| Compound | Symmetry | Functional | Result |
|---|---|---|---|
| LiHgI₃ | Cmc2₁, #36 | HSE06 | calculated least direct gap 2.71 eV; calculated band gap with spin-orbit coupling 2.37 eV; calculated least direct gap with spin-orbit coupling 2.37 eV |
| Cr₂NiIr₉ | P4/mmm, #123 | r2SCAN | resistivity times mean free path along worst axis 10.4 ×10⁻¹⁶ Ω m²; spin polarisation of current 29 % |
| TiV3Fe4 | P4/mmm | r2SCAN | magnetisation 0.32 T; spin polarisation at Fermi level 20 % |
| Sc₈PtIn₃ | P6₃mc, #186 | r2SCAN | electrons per atom (filled shells, In 5p) 2.9; band centre from the Fermi level (filled shells, In 5p) -2.08 eV |
| Y₂Ag₃BiS₆ | C2/m, #12 | r2SCAN | field gradient Vzz (Y) 2.35 ×10²¹ V/m²; field gradient's asymmetry (Y) 0.16; field gradient Vzz (Bi) 2.34 ×10²¹ V/m²; field gradient's asymmetry (Bi) 0.71; quadrupole coupling size (Bi) 23.9 MHz; highest NQR line (Bi) 3.81 MHz |
| Co₃Rh₂ | Immm, #71 | r2SCAN | colour CIELAB (L*) 85; colour CIELAB (a*) 0.00; colour CIELAB (b*) 2; colour CIELAB (C*) 2 |
| LiC₂HO₄·H₂O | P1, #1 | r2SCAN | electrons per atom (filled shells, H 1s) 0.4; band centre from the valence band top (filled shells, H 1s) -7.10 eV; electrons per atom (filled shells, C 2p) 1.9; band centre from the valence band top (filled shells, C 2p) -6.34 eV; electrons per atom (filled shells, O 2p) 4.8; band centre from the valence band top (filled shells, O 2p) -3.50 eV |
| In3O4F | Cc | r2SCAN | electron density of states mass 0.23 m_e; effective density of conduction states at 300 K 2.8e+18 per cm³; distance to the next conduction band 3.57 eV; hole mass 5.2 m_e; hole density of states mass 9.2 m_e; effective density of valence states at 300 K 7e+20 per cm³ |
| Ti5Sn3O | P63/mcm | r2SCAN | interband ε2 (3 eV) 12; interband ε2 (5 eV) 9.6 |
| Ti3MoPd | Cmcm | r2SCAN | nearest neighbours (Ti–Mo) 2.68 Å; nearest neighbours (Ti–Pd) 2.68 Å |
| Pd₂Au₅Al | Pbam, #55 | r2SCAN | field gradient Vzz (Pd) -5.33 ×10²¹ V/m²; field gradient's asymmetry (Pd) 0.70; quadrupole coupling size (Pd) 85.1 MHz; highest NQR line (Pd) 23.7 MHz; field gradient Vzz (Al) 2.21 ×10²¹ V/m²; field gradient's asymmetry (Al) 0.19 |
| Na₃MoF₇ | Cm, #8 | r2SCAN+U | energy above hull 1 meV/atom; density 3.39 g/cm³ |
| La₄Os₆O₁₉ | I23, #197 | r2SCAN | elastic constant (C11) 303 GPa; elastic constant (C12) 64.0 GPa; elastic constant (C44) 43.2 GPa |
| lead sulfide | P6₃/m, #176 | r2SCAN with spin–orbit coupling | valence spin splitting 0.00 meV; valence spin splitting coefficient α 0.00 eV Å; conduction spin splitting 0.00 meV; conduction spin splitting coefficient α 0.00 eV Å |
| Ti₆NbIn | Pm3̄, #200 | r2SCAN | energy of formation -0.04 eV per atom |
| VAl | P2₁/m, #11 | r2SCAN | field gradient Vzz (V) 3.63 ×10²¹ V/m²; field gradient's asymmetry (V) 0.69; quadrupole coupling size (V) 4.57 MHz; highest NQR line (V) 0.930 MHz; field gradient Vzz (Al) 1.11 ×10²¹ V/m²; field gradient's asymmetry (Al) 0.71 |
| MgNiO₂ | P4/mmm, #123 | r2SCAN+U | volume 9.2 Å³ per atom |
| Y₄Ni₃Pd | Pm, #6 | r2SCAN | interband ε2 (0.5 eV) 48; interband ε2 (0.75 eV) 51; interband ε2 (1 eV) 33; interband ε2 (1.25 eV) 31; interband ε2 (1.5 eV) 25; interband ε2 (2 eV) 19 |
| Sc₄Pb₂N | I4/mmm, #139 | r2SCAN | net spin moment (with spin-orbit coupling) 0.55 μB per formula unit |
| Hf₃Ru₃GeSi₂ | P6̄2m, #189 | r2SCAN | colour CIELAB (L*) 77; colour CIELAB (a*) -1; colour CIELAB (b*) 0.00; colour CIELAB (C*) 1 |
| Cu₂Au₂Sn | P4/mbm, #127 | r2SCAN | electrons per atom (filled shells, Sn 5p) 2.8; band centre from the Fermi level (filled shells, Sn 5p) -3.85 eV |
| Zr6CoZn5 | Immm | r2SCAN | volume 18.1 Å³ per atom |
| Li₂AgPuCl₆ | R3, #146 | r2SCAN+U | volume 23.3 Å³ per atom |
| Li₂CdGe | Fm3̄m, #225 | r2SCAN | interband ε2 (0.5 eV) 29; interband ε2 (0.75 eV) 6.7; interband ε2 (1 eV) 3.3; interband ε2 (1.25 eV) 3.3; interband ε2 (1.5 eV) 12; interband ε2 (2 eV) 51 |
| CuCoS4 | P2/m | r2SCAN | states at the Fermi level 0.40 per eV per atom |
| Rb₂Pu₂HfS₆ | C2/m, #12 | r2SCAN+rVV10 | field gradient Vzz (Rb) -5.54 ×10²¹ V/m²; field gradient's asymmetry (Rb) 0.16; quadrupole coupling size (Rb) 17.9 MHz; highest NQR line (Rb) 8.98 MHz; field gradient Vzz (Hf) -2.34 ×10²¹ V/m²; field gradient's asymmetry (Hf) 0.12 |
| EuNiGe | P2₁/c, #14 | r2SCAN | resistivity times mean free path along worst axis 49.0 ×10⁻¹⁶ Ω m²; spin polarisation of current -5 % |
| BaAg2Ga2 | I4/mmm | r2SCAN | plasma frequency 4.34 eV; rms Fermi velocity 6.28 ×10⁵ m/s; resistivity times mean free path 19.1 ×10⁻¹⁶ Ω m²; lowest plasma frequency 3.95 eV; highest plasma frequency 5.02 eV; resistivity times mean free path along best axis 16.3 ×10⁻¹⁶ Ω m² |
| Li₅TcO₆ | C2/m, #12 | r2SCAN | mean Bader basin volume (Li) 2.8 Å³; mean Bader basin volume (Tc) 8.2 Å³; mean Bader basin volume (O) 13.2 Å³ |
| MgGaAlO4 | P4122 | r2SCAN | bulk over shear modulus 1.76; longitudinal sound speed 8.90 km/s; transverse sound speed 5.06 km/s; mean sound speed 5.63 km/s; Debye temperature 787 K; minimum lattice thermal conductivity 2.3 W/(m K) |
| Y3Ni4B4N3 | I4/mmm | r2SCAN | electrons per atom (filled shells, Y 4d) 1.7; band centre from the Fermi level (filled shells, Y 4d) -3.90 eV; electrons per atom (filled shells, Ni 3d) 8.7; band centre from the Fermi level (filled shells, Ni 3d) -2.56 eV; electrons per atom (filled shells, B 2p) 2.3; band centre from the Fermi level (filled shells, B 2p) -4.81 eV |
| MnTl₂SiPo₄ | I4̄2m, #121 | r2SCAN+rVV10 | energy above hull 33 meV/atom; cohesive energy 3.02 eV/atom; density 8.46 g/cm³; formation energy with spin-orbit coupling -0.073 eV/atom |